DFT results

Calculations on a neutral vacancy on the N sublattice (VN) (site 2 of 3) in Ga2NP [No. 8] (24-atom supercell, referenced to the pure elements) with WC (remark: doubtful: it includes the strain energy of another functional's geometry) yield a formation energy of 2.51 eV.

With r2SCAN, we obtain for a neutral vacancy on the Zn sublattice (VZn) in Zn2Ca2SrSi2 [No. 166] (28-atom supercell, referenced to the pure elements) a formation energy of 1.56 eV.

With r2SCAN+SOC, we obtain for a neutral vacancy on the Au sublattice (VAu) (site 1 of 5) in Au9Mg2 [No. 2] (33-atom supercell, Mg-rich conditions) (remark: doubtful: it includes the strain energy of another functional's geometry) a formation energy of 0.34 eV.

Calculations on neutral S on the Se site (SSe) (site 7 of 7) in Zn8SSe7 [No. 160] (48-atom supercell, referenced to the pure elements) with SevenNet-0+D3(BJ) (machine-learned potential) yield a formation energy of -0.33 eV.

Calculations on a neutral Cu interstitial in Ta2W2SSe7 [Pm] (24-atom cell, from the pure elements) with HSE06 (remark: doubtful: it includes the strain energy of another functional's geometry) yield a formation energy of -0.31 eV.

Calculations on a neutral vacancy on the Ca sublattice (VCa) in PdY2Ca [No. 123] (32-atom supercell, referenced to the pure elements) with PET-MAD-S 1.6 (machine-learned potential) yield a formation energy of 0.94 eV.

With HSE06, we obtain for a neutral vacancy on the As sublattice (VAs) (site 2 of 3) in Al6PAs3Sb2 [No. 6] (24-atom supercell, referenced to the pure elements) (remark: doubtful: it includes the strain energy of another functional's geometry) a formation energy of 3.96 eV.

With r2SCAN, we obtain for a neutral vacancy on the Sb sublattice (VSb) in CoSb2O6 [No. 162] (27-atom supercell, referenced to the pure elements) (remark: not the ground state) a formation energy of 8.59 eV.

With MACE-MPA-0 (machine-learned potential), we obtain for a neutral vacancy on the Au sublattice (VAu) (site 2 of 2) in SnAu6Pd [No. 187] (24-atom supercell, referenced to the pure elements) a formation energy of 0.34 eV.

Calculations on a neutral vacancy on the Nb sublattice (VNb) in AuPt9Nb2 [No. 123] (24-atom supercell, referenced to the pure elements) with r2SCAN yield a formation energy of 3.60 eV.

With MACE-MPA-0 (machine-learned potential), we obtain for a neutral vacancy on the La sublattice (VLa) (next to 7 Pt) in AuPt3La4 [No. 25] (32-atom supercell, referenced to the pure elements) a formation energy of 2.83 eV.

Calculations on a neutral Pt interstitial in PtGaAl4 [Fddd] (24-atom cell, from the pure elements) with WC (remark: doubtful: it includes the strain energy of another functional's geometry) yield a formation energy of -0.69 eV.

Calculations on neutral Ti on the Al site (TiAl) in AlTi2O [No. 194] (32-atom supercell, referenced to the pure elements) with SCAN+rVV10 (remark: doubtful: it includes the strain energy of another functional's geometry) yield a formation energy of 0.22 eV.

Calculations on a neutral vacancy on the Hf sublattice (VHf) (site 2 of 2) in Hf4C2SiGe [No. 187] (32-atom supercell, referenced to the pure elements) with PBEsol (remark: doubtful) yield a formation energy of 4.86 eV.

Calculations on a neutral vacancy on the Zn sublattice (VZn) (site 2 of 4) in Zn8Pd4Y [No. 12] (26-atom supercell, referenced to the pure elements) with r2SCAN yield a formation energy of 0.92 eV.

With HSE06, we obtain for a neutral vacancy on the Se sublattice (v(Se)) (next to 2 Hf and 1 V) in a sheet of V2TiHfSe8 (36-atom supercell, referenced to the pure elements) (remark: doubtful: it includes the strain energy of another functional's geometry) a formation energy of 1.40 eV.

With SevenNet-0 (machine-learned potential), we obtain for a neutral vacancy on the Ag sublattice (VAg) in InAgGeSe4 [No. 82] (35-atom supercell, referenced to the pure elements) a formation energy of 0.63 eV.

With HSE06, we obtain for neutral Al on the Ti site (AlTi) (6-fold site) in Al3Ti3Si2C4 [No. 164] (48-atom supercell, referenced to the pure elements) (remark: doubtful: it includes the strain energy of another functional's geometry) a formation energy of 2.35 eV.

Calculations on a neutral vacancy on the Sr sublattice (VSr) (8-fold site) in AlAu2Sr2 [No. 12] (30-atom supercell, referenced to the pure elements) with r2SCAN yield a formation energy of 1.72 eV.

Calculations on neutral Ni on the Sb site (NiSb) (4-fold site) in SnNi4Sr2Sb3 [No. 115] (30-atom supercell, referenced to the pure elements) with PBEsol yield a formation energy of 1.56 eV.

Calculations on a neutral vacancy on the Sb sublattice (VSb) in Ti5Ge2Sb [No. 140] (32-atom supercell, referenced to the pure elements) with PET-MAD-S 1.6 (machine-learned potential) yield a formation energy of 4.70 eV.

With PBEsol, we obtain for a neutral vacancy on the Co sublattice (VCo) in Ni2CoRb2S4 [No. 69] (36-atom supercell, referenced to the pure elements) a formation energy of 1.61 eV.

Calculations on a neutral vacancy on the Cs sublattice (VCs) in MgCsBr3 [No. 194] (30-atom supercell, referenced to the pure elements) with SevenNet-l3i5 (machine-learned potential) yield a formation energy of 3.42 eV.

With r2SCAN, we obtain for a neutral Au vacancy (site 2 of 5) in TaAu5 [Amm2] (36-atom cell, Ta-rich) a formation energy of 1.00 eV.

Calculations on a neutral vacancy on the Pt sublattice (VPt) in BiPd8Pt2 [No. 2] (33-atom supercell, referenced to the pure elements) with r2SCAN+SOC (remark: doubtful: it includes the strain energy of another functional's geometry) yield a formation energy of 1.38 eV.

With SevenNet-0 (machine-learned potential), we obtain for a neutral vacancy on the Ru sublattice (VRu) in Ru3WGe4 [No. 146] (32-atom supercell, referenced to the pure elements) a formation energy of 0.76 eV.

Calculations on neutral Hf on the Al site (HfAl) (12-fold site) in Al5CoHf [No. 123] (28-atom supercell, referenced to the pure elements) with r2SCAN yield a formation energy of 0.94 eV.

Calculations on a neutral As interstitial in Sr8AuAs5 [I-4] (28-atom cell, from the pure elements) with PBEsol yield a formation energy of 0.09 eV.

With PET-OMAD-S (machine-learned potential), we obtain for a neutral vacancy on the P sublattice (VP) in RhRuBaP2 [No. 119] (25-atom supercell, referenced to the pure elements) a formation energy of 3.39 eV.

Calculations on a neutral Ga vacancy in PdGaF6 [P-1] (32-atom cell, from the pure elements) with r2SCAN yield a formation energy of 8.13 eV.

With HSE06, we obtain for a neutral vacancy on the La sublattice (VLa) in LaCaPTe [No. 160] (28-atom supercell, referenced to the pure elements) (remark: doubtful: it includes the strain energy of another functional's geometry) a formation energy of 8.02 eV.

Calculations on a neutral vacancy on the Te sublattice (VTe) (site 2 of 4) in a sheet of Sb6SeTe8 (30-atom supercell, referenced to the pure elements) with HSE06 (remark: doubtful: it includes the strain energy of another functional's geometry) yield a formation energy of 1.13 eV.